Simulation summary

Measurements on Cu (Fm-3m) find a mean surface energy of 1.67 J/m² (near melting point).
Task: estimate the MEAM (force field) result for fcc copper (110) (slab thickness = 8.7 Å).
Answer: surface energy 1.41 J/m2

Task: estimate the PBE result for the (11-20) surface of HgInAlO4 in R3m (8.4 Å film).
Answer: surface energy 0.57 J/m2

Task: estimate the PBE+U result for the (110) surface of LiCoO2 in P4/mmm (4.2 Å film) (remark: doubtful: it includes the strain energy of another functional's geometry).
Answer: surface energy 0.21 J/m2

Q: What does r2SCAN give for Li₃Al₂ (0001) in R-3m (slab thickness = 14.1 Å) (remark: doubtful: it includes the strain energy of another functional's geometry)?
A: The surface energy is 2.09 J/m2.

Q: What does r2SCAN give for YTaC₂ (11-20) in R-3m (slab thickness = 9.7 Å)?
A: The surface energy is 2.43 J/m2.

Q: What does LDA give for Sc₂InAl₂N₅ (100) in C2/m (slab thickness = 8.8 Å) (remark: doubtful: it includes the strain energy of another functional's geometry)?
A: The surface energy is 3.02 J/m2.

Q: What does LDA give for zinc-blende indium antimonide (110) in F-43m (slab thickness = 7.0 Å) (remark: doubtful: it includes the strain energy of another functional's geometry)?
A: The surface energy is 0.54 J/m2.

Q: What does revPBE+D3(BJ) give for the (100) surface of MgAg3 in I4/mmm (6.1 Å film) (remark: doubtful: it includes the strain energy of another functional's geometry)?
A: The surface energy is 1.77 J/m2.